{"compound": "BaSrTl4O4", "space_group": "P2/m, monoclinic", "method": "HSE06+D3(BJ)", "calculated band gap [eV]": 2.1}
{"compound": "MgPb3S2Se2", "space_group": "R-3m", "system": "(10-10) surface, 3.6 Å film", "method": "DFT-LDA", "electron affinity [eV]": 4.5}
{"compound": "MgV2O5", "space_group": "Cmcm, orthorhombic", "system": "Cd_{V} defect, 25% Cd", "method": "AM05", "net spin moment of the cell [μB]": 1, "largest spin moment on one atom [μB]": 0.621}
{"compound": "Ir2RhGa4", "space_group": "I4/mmm", "system": "neutral Rh-on-Ir antisite, 28-atom cell, from the pure elements", "method": "DFT (PBEsol)", "formation energy [eV]": -0.6}
{"compound": "Hf3Rh2PdAl3(10-10) surface", "space_group": "P-62m, hexagonal", "system": "12.3 Å film", "method": "BEEF-vdW", "calculated band gap [eV]": 0.0}
{"compound": "MgSn4ZnO6", "system": "V_{Sn}⁰ defect (site 1 of 4) in a sheet, 36-atom cell", "method": "DFT (PBEsol)", "calculated widest gap near the Fermi level [eV]": 1.824, "calculated gap between filled and empty levels [eV]": 0.458}
{"compound": "Ta2NbFe9", "space_group": "R-3m, rhombohedral", "system": "Nb_{Fe}⁰ defect (site 2 of 3), 36-atom cell", "method": "BEEF-vdW", "density of states within about 0.4 eV of the Fermi level [states/eV per atom]": 1.115, "spin polarisation near the Fermi level [%]": -9.78, "net spin moment of the cell [μB]": 38.74, "largest spin moment on one atom [μB]": 1.922}
{"compound": "NdPt", "space_group": "Cmcm", "method": "PBEsol+U", "magnetic moment [μB/atom]": 1.6}
{"compound": "Hg2ZnS2Se", "space_group": "Cm", "system": "Te substituting for S (site 4 of 4), 1 in 12", "method": "PBE0-1/3", "calculated widest gap near the Fermi level [eV]": 1.922, "calculated gap between filled and empty levels [eV]": 1.922}
{"compound": "Pt3AgCu8", "space_group": "C2/m, monoclinic", "method": "EAM (force field)", "bulk modulus [GPa]": 139}
{"compound": "W2Mo3AlN6", "space_group": "P3m1, trigonal", "system": "V_{W}⁰ defect (site 2 of 2), 48-atom cell", "method": "r2SCAN meta-GGA", "mean outward shift of the defect site's first shell of neighbours [Å]": -0.059, "largest shift of a host atom [Å]": 0.255}
{"compound": "InCdGaF6", "space_group": "P312, trigonal", "system": "S_{F} defect, 1 in 18", "method": "r2SCAN meta-GGA", "remark": "doubtful: the result may have an error that comes from the set-up or the analysis", "largest spin moment on one atom [μB]": 0.241}